Calculated properties

compound & space group & case & method & remark & result \\
\hline
one H atom on free-standing monolayer h-BN with a four-atom hole (one B and its three neighbours) & - & - & HSE06-D3(BJ) on r²SCAN+rVV10 geometries & r2SCAN+rVV10 missed the one such barrier measured; bonds of the sheet break open; only between two bound sites, not for getting free; leaving the opening costs more; partly strain, at r2SCAN+rVV10's lattice constant & energy barrier for passing through the sheet from the landing site 0.30 eV \\
H_i near the HfO2/GaN(0001) interface & - & a-HfO2 on N-face GaN(000-1), interface 2, 4.6 Å into the a-HfO2, 1 O neighbours for q = +1, 3 Hf for q = -1 & hybrid DFT (HSE06) & one site in one model; the H stays a proton, with its electrons on the stack's own atoms & net spin moment, q = 0 1 Bohr magnetons; shortest interatomic distance from the H atom to a bonded neighbour, O, charge state 0 0.973 Å; net atomic charge on the H atom from IAO population analysis, charge state 0 0.37 e; maximum Hirshfeld spin moment on a single atom (Hf), charge state 0 0.26 Bohr magnetons \\
hexagonal lanthanum oxide & - & hafnium substituting for lanthanum next to zirconium substituting for lanthanum (Hf_{La}–Zr_{La}), charge +2, on the O site with 4 La at 2.37 to 2.45 Å, atom: Zr with 5 O at 2.01 to 2.16 Å, part of the defect & r²SCAN ΔSCF & such values missed their lab check, which had only other elements & Zr 3d binding energy minus that of zirconium substituting for lanthanum in charge state +1 -0.08 eV; initial-state term of ΔE_B(Zr 3d) (reference: Zr on the La site, defect charge +1) -0.19 eV; final-state contribution to the Zr 3d core-level shift relative to Zr on the La site in charge state +1 0.11 eV \\
a-In–Ga–Zn–O with cation ratio In:Ga:Zn = 2:3:1 & - & In atom (bonded to 5 O; to 6 O without the defect; 3.18 Å from the defect) at interstitial H (charge -1; as H on metal; nearest metals In at 1.8 Å, Ga at 1.9 Å, In at 2.5 Å, Zn at 2.6 Å and In at 3.2 Å) & HSE06 on r²SCAN geometries & such values missed their lab check, which had only other elements; a learned potential made the glass; usually not the lowest form at this charge & QCC C_Q for In-115 -209 MHz \\
a-In–Ga–Zn–O with cation ratio In:Ga:Zn = 1:2:1 & - & Ga atom (bonded to 5 O; 3.50 Å from the defect) at interstitial H (charge -1; as a hydroxyl; nearest metals Ga at 2.4 Å, Ga at 2.5 Å, In at 3.1 Å, Ga at 3.3 Å and Ga at 3.3 Å) & LAK on r²SCAN geometries & such values missed their lab check; a learned potential made the glass; metals trap two of the electrons, and in HSE06 such forms are almost never as stable as charge +1; includes a lasting rearrangement of the glass & C_Q (e²qQ/h) of ⁷¹Ga -8.7 MHz \\
interstitial hydrogen near the interface of SiO2 with Si0.5Ge0.5(001) pseudomorphically strained to Si & - & d = 1.1 Å from interface 2 into a-SiO2, bonding: 1 O (q = +1), 1 Si (q = -1) & DFT (r2SCAN) & one site in one model; shallow levels aren't counted; its rebonding leaves an atom further out short of a bond & most stable defect charge state with the Fermi energy at the valence-band maximum of Si0.5Ge0.5 0.00 e; equilibrium charge state with E_F at the conduction band edge of Si0.5Ge0.5 -1 e \\
4H-silicon carbide & P6_3mc & aluminum substituting for silicon next to silicon on the carbon site (Al_{Si}–Si_{C}), ground-state configuration in each charge state & hybrid DFT (HSE06) & the pair may not be bound; not checked against measurements & lowest eigenvalue of the elastic dipole tensor in charge state -1, with the Fermi level at the VBM (positive for lattice expansion) 26.9 eV; elastic dipole tensor, middle principal component, q = -1, E_F at VBM, positive if the defect expands the lattice 26.9 eV; largest principal value of the elastic dipole tensor in charge state -1 with the Fermi level at the VBM (positive for lattice expansion) 27.1 eV \\
cubic InAl3P4 & P-43m & boron substituting for phosphorus (B_{P}), alloy with an ordered atomic arrangement & DFT (r2SCAN) & - & minimum B–Al interatomic distance in charge state +1 2.31 Å; off-center displacement of B (charge state +1) 0.05 Å; minimum B–Al interatomic distance in charge state -1 2.12 Å; off-center displacement of B (charge state -1) 0.09 Å \\
gaseous Mo(CO)5(NMe3) & - & name: pentacarbonyl(trimethylamine)molybdenum & ωB97X-D3(BJ) & - & Hirshfeld charge on Mo 0.20 e; lowest Hirshfeld charge on any carbonyl ligand -0.14 e; most positive Hirshfeld charge on a single CO ligand -0.07 e; Hirshfeld fragment charge of NMe3 0.20 e \\
reaction Ir(EtCp)(chd)* → Ir(EtCp)* + chd* on Ir(211) precovered with 5.5 H per nm² & - & 1.82 nm² cell, chd: 1,3-cyclohexadiene & harmonic transition-state theory on optB88-vdW//rev-vdW-DF2 & the same calculation in rev-vdW-DF2 missed its lab check on clean surfaces' barriers; DFT didn't follow the whole path; the saddle is mainly another motion than the bond's breaking; may be too fast, as any rise to the separated fragments isn't counted & log10 of the reactive uptake coefficient at 300 °C, excluding site blocking by the layer 0.0 \\
C diffusion along the Σ13 (31-40)[0001] symmetric tilt grain boundary in hcp Ru & - & - & DFT (r2SCAN) & this method missed its lab check & ΔE_sub of C relative to the most stable C state there 0.94 eV; ΔE(C_i) relative to the most stable C state there 0.00 eV \\
Zr(C2H3O3)(OH)(H2O)5²⁺ (aq) & - & dodecahedral, singlet, ligand bound by 1 alcohol OH and 1 carboxyl O, protonated at coordinated alcohol O; ligand, in any protonation state: glycolate & ωB97M-V/SMD//B3LYP-D4 with no outer waters & - & Zr partial atomic charge (IAO) 1.79 e; intrinsic atomic orbital charge on the glycolate ligand -0.41 e; partial charge on the hydroxide ligand from intrinsic atomic orbital analysis -0.40 e; IAO group charge averaged over the water ligands 0.20 e; q_IAO(most positive H) 0.448 e \\